Simulation summary

compound; space group; case; functional; result
Be5Pt; F-43m; +1.12% shear strain between [001] and [110]; PBEsol; "strain energy 0.564 meV per atom; σ_shear 1.844 GPa"
MgLuNO; P4/mmm; -; r²SCANh; calculated lowest direct bandgap 2.059 eV
Pt2Ca2Mg; Immm; -; HSE06; density of states N(E) averaged over approximately EF ± 0.2 eV 0.331 states/eV per atom
KLi2I3; P-4m2; pressurized to 4 GPa; r2SCAN; volume per atom 29.4 Å^3/atom